Simulation summary

Q: What does ωB97M-V/C-PCM//B3LYP-D4 give for the aqueous cleavage of the Si-O bond of Si(OCH3)2(CH=CH2)-OCH3 by acid hydrolysis with H3O⁺ (3 further explicit waters, etchant at 1 mol/L, associative path) (remark: this method missed its lab check; probably too high, as the hydronium must stay beside the bond)?
A: The Gibbs free energy of association of the separated reactants into the reactant complex at 25 °C is 23.2 kJ/mol, the G_rel of the Si–O bond-forming, H-transfer transition state TS1 (25 °C, zero at separated reactants) is 77.7 kJ/mol, the Gibbs free energy of the intermediate (adduct) relative to the separated reactants at 25 °C is 65.1 kJ/mol, the Gibbs free energy of TS2 (Si–O bond cleavage with H transfer) relative to the separated reactants at 25 °C is 66.7 kJ/mol and the G(product complex) − G(separated reactants) at 25 °C is 19.0 kJ/mol.

Task: estimate the r²SCAN result for Ag diffusing by the vacancy mechanism in cubic HfN (hafnium nitride) (Fm-3m) (on Hf's site, paired with a vacancy of Hf) (remark: not checked against measurements; activation energies built on it missed their lab check).
Answer: activation energy for migration in three dimensions 3.64 eV and energy of the highest solute–vacancy exchange transition state above the lowest-energy solute–vacancy pair 0.53 eV

Task: estimate the ωB97M-V/SMD//B3LYP-D4 with no outer waters result for aqueous [AlCl(H2O)5]²⁺ (octahedral, singlet).
Answer: Al charge in Knizia's intrinsic atomic orbital scheme 1.41 e, Knizia IAO charge on the ligated Cl atom -0.52 e, ⟨q_IAO⟩ of the H₂O ligands 0.22 e and maximum hydrogen IAO charge 0.459 e

Q: What does PBEsol give for the band of the C-H stretch of CH2 bonded to C and N (mixed with the antisymmetric C-H stretch of CH3 bonded to C; the higher in wavenumber of 2 such; one mode per cell) at the reacting site after the step N-H* + Hf(NEtMe)4 → N-Hf(NEtMe)3* + HNEtMe on low-cristobalite SiO2(101) (NH2 coverage: 4.9 nm⁻²) (1.6 nm² cell) (remark: one of several forms of this termination; the product may have lower forms)?
A: The average bond length for the stretching mode is 1.105 Å.

Q: What does scalar-relativistic r2SCAN give for an isolated neutral Rh–Rh atom pair (lowest electronic state found, relative to the separate atoms) (remark: not checked against measurements)?
A: The E_int at R = 0.35 Å is 8104.2 eV, the E_int at R = 0.4 Å is 5554.8 eV, the E_int at R = 0.45 Å is 3945.7 eV, the E_int at R = 0.5 Å is 2900.2 eV, the E_int at R = 0.6 Å is 1653.6 eV and the E_int at R = 0.7 Å is 959.4 eV.

Task: estimate the r2SCAN-D4//ωB97X-D3(BJ) result for the gas-phase DEA reaction MoH2F4 + e⁻ → MoHF4 + H⁻ (remark: not checked against measurements).
Answer: thermochemical reaction threshold ΔE(0 K) 1.03 eV

Task: estimate the RPBE on rescaled r2SCAN geometries result for a free-standing 2.28 nm thick (111) film of Mo (Im-3m) (25 atomic layers, 300 K, current along [1-21]) (remark: not checked against measurements).
Answer: G_ball/W (ΔEF = -0.2 eV) 16.4 G₀/nm, G_ball/W (ΔEF = -0.1 eV) 14.8 G₀/nm, G_ball/W (ΔEF = +0.1 eV) 14.9 G₀/nm and G_ball/W (ΔEF = +0.2 eV) 14.6 G₀/nm

Task: estimate the rev-vdW-DF2 result for BN_ads on rhodium (211) (remark: this method missed its lab check).
Answer: formation energy E_f with respect to gaseous BH3, NH3 and H2 -1.96 eV

Q: What does HSE06 on r2SCAN geometries give for an O atom (bonded to 2 In and 1 Ga; 3.99 Å from the defect) at interstitial H (charge +1; as a hydroxyl; nearest metals In at 2.5 Å, Ga at 2.6 Å, In at 2.7 Å, In at 2.7 Å and In at 2.8 Å) in amorphous In-Ga-Zn oxide (In:Ga:Zn = 3:1:1) (remark: such values missed their lab check; a learned potential made the glass)?
A: The nuclear quadrupole coupling constant C_Q of ¹⁷O is 3.28 MHz.

Task: estimate the DD-RSH-CAM result for C on N's site in wurtzite InN (P63mc) (remark: a further charge may be stable; this method missed its lab check).
Answer: sole stable charge state 0.00 e

Q: What does transition-state theory on rev-vdW-DF2//r2SCAN+rVV10 (no better than guessing on published processes) give for the initial uptake of MoOCl4 after the inhibitor acetylacetone (enol) (100 Pa; a full layer wherever it stays) on clean TiN(100) versus amorphous SiO2 with a surface OH density of 4.1 per nm² (precursor at 10 Pa) (remark: this method missed its lab check on sticking probabilities; first steps on ideal surfaces, not a film's selectivity; one patch of a glass that a learned potential made; the limits are for a further step that takes 1 s or no time; the slab has a lower form; this approach missed its lab check on selectivity; uptake on TiN(100) may be too high)?
A: The lower-bound log₁₀ uptake-rate ratio, TiN(100)/SiO2, at 400 °C is -4.0, the lower-bound log₁₀ uptake-rate ratio, TiN(100)/SiO2, at 550 °C is -5.7, the upper limit of log10 of the uptake rate on TiN(100) over that on SiO2 at 400 °C is 2.9 and the upper limit of log10 of the uptake rate on TiN(100) over that on SiO2 at 550 °C is 3.2.

Task: estimate the PBE0-D3(BJ) on r2SCAN+rVV10 geometries result for the reaction Mg-O + HF → Mg-F + H-O of one molecule with one Mg-O bond in amorphous-phase MgSiO3 (at one 2.02 Å bond picked for a low product, with the attacked Mg bonded to 5 O, and the leaving O to 1 Si and 2 Mg at angles of 91° and 137° to the bond) (remark: a learned potential made the glass).
Answer: theoretical zone-centre energy gap of the cell prior to the molecule's arrival 5.90 eV, theoretical Γ-point band gap of the supercell in the pre-reaction complex 5.74 eV and theoretical cell bandgap at the Γ point after the reaction 6.46 eV

Q: What does r²SCAN give for a Ga atom (bonded to 4 O; 3.43 Å from the defect) at an O vacancy holding one H (charge +1; as H on metal; the missing O was bonded to 1 In and 3 Zn; nearest metals Zn at 1.9 Å, Zn at 1.9 Å, Zn at 1.9 Å, In at 2.4 Å and Zn at 3.4 Å) in amorphous phase of In-Ga-Zn-O with 1:1:4 cation stoichiometry (remark: not checked against measurements; a learned potential made the glass; without the cell's charged background, about 0.2 eV higher per unit of positive charge; with the core hole its sign may differ)?
A: The Ga 1s binding energy shift in the initial-state approximation, relative to the Ga mean in the pristine film is 0.26 eV and the initial-state Ga 1s core-level binding energy shift relative to the same atom in the defect-free structure is 0.23 eV.

Q: What does ωB97X-D3(BJ) give for gas-phase ligand exchange between ReF6 and Si2H6 to form ReHF5 and SiH3SiH2F?
A: The molar reaction entropy ΔrS at T = 298 K and p = 1 bar is 39.0 J/(mol K) and the ΔZPE of reaction is 5.3 kJ/mol.

Q: What does rev-vdW-DF2 give for NH adsorbed on Al/Ru-terminated RuAl(110) (1.01 nm² cell) (remark: the surface itself rearranges)?
A: The work function at a coverage of 13.8 per nm² is 2.90 eV, the average QTAIM (Bader) charge per adsorbate at 13.8 nm⁻² is -1.09 e, the work function at a coverage of 15.8 per nm² is 3.62 eV and the average QTAIM (Bader) charge per adsorbate at 15.8 nm⁻² is -1.17 e.

Task: estimate the DD-PBE0 on HSE06 geometries result for a Sr vacancy paired with an O vacancy in antiferrodistortive TiSrO3 (charge +1, spin 1/2, on the O site with 4 Sr and 2 Ti at a mean 2.49 Å, about C1 symmetry, nucleus: O with 2 Ti at 1.95 to 1.98 Å and 2 Sr at 2.60 to 2.67 Å, 2.89 Å from the atom with the most spin, mean of 2 alike) (remark: this charge is never the stable one; some of the distortion may be the host's own).
Answer: isotropic hyperfine parameter a for ¹⁷O -4.38 MHz, anisotropic ¹⁷O hyperfine coupling constant b (A∥ = a + 2b) -4.60 MHz, nuclear quadrupole coupling constant of ¹⁷O -1.28 MHz and ∫(ρ↑ − ρ↓) dV over the atom's Voronoi cell 0.027 electrons

Q: What does rev-vdW-DF2 give for an ordered monolayer of the carboxylic acid C3H6O2 (R-COOH → RCOO* + H*, R = ethyl, H* on a surface anion) on clean (101) facet of anatase-phase TiO2 (3.45 molecules per nm², 2 per cell) (remark: this kind of calculation missed its lab check)?
A: The monolayer thickness (top atom of the uncoated surface to top atom of the molecules, excluding H) is 3.4 Å.

Task: estimate the r2SCAN+rVV10 result for SiMe3(NHSiMe3) adsorbed on Ir(111), with a quarter layer of O in fcc hollows (2×2) (coverage 0.98 per nm², intact) (remark: not checked against measurements).
Answer: adsorption energy E_ads (negative = exothermic) -1.27 eV

Q: What does r2SCAN on r2SCAN+rVV10 geometries give for a surface Hf atom (bonded to 6 O, and to N of the adsorbate; 3.2 Å below the adsorbate-free surface's top heavy atom) beside intact adsorbed pyridine on amorphous HfO2 with 6.7 OH per nm² (coverage 0.84 per nm²) (remark: one small patch, and a learned potential made the glass)?
A: The ground-state partial charge on Hf from Bader analysis is 2.62 e and the QTAIM charge of Hf in the presence of the core hole, including the hole's charge is 2.76 e.

Q: What does r²SCAN give for interstitial Cu in Ti5Si3 (P63/mcm)?
A: The Cu site moment, m(Cu) is 0.0 μB, the defect relaxation volume is 12.2 Å³, the minimum Cu-Ti distance is 2.38 Å and the minimum Cu-Si distance is 2.98 Å.

Q: What does rev-vdW-DF2 give for SiF4 adsorbed on bare NiSi(010), in the setting Pnma, whose b is the shortest axis (coverage 0.89 per nm², intact) (remark: not checked against measurements; the thin slab distorts; the surface is metastable, as it has a lower form; at best metastable, as a reacted form is lower in r2SCAN+rVV10)?
A: The adsorption energy E_ads (negative = exothermic) is -0.20 eV.

Task: estimate the HSE06 on r2SCAN geometries result for an O atom (bonded to 2 In, 1 Ga and 1 Zn; 3.19 Å from the defect) at an O vacancy (charge 0; the missing O was bonded to 2 In, 1 Ga and 1 Zn; nearest metals In at 1.7 Å, Zn at 1.9 Å, In at 2.5 Å, Ga at 2.6 Å and Zn at 3.5 Å) in amorphous In-Ga-Zn oxide (In:Ga:Zn = 4:2:3) (remark: such values missed their lab check; a learned potential made the glass; it may ionize in a larger cell; the sign means little, as η is near 1).
Answer: nuclear quadrupole coupling constant C_Q of ¹⁷O -1.94 MHz

Task: estimate the RPBE//rev-vdW-DF2 result for CHNH2* → CHNH* + H* on the Si-terminated tetragonal MoSi2(112) surface (remark: the surface itself rearranges).
Answer: activation energy from the adsorbed reactant 1.18 eV

Task: estimate the RPBE//rev-vdW-DF2 result for the (100) surface of VAl3 (I4/mmm) (axes: 3.8 × 3.8 × 8.3 Å) (remark: not checked against measurements).
Answer: work function φ 4.35 eV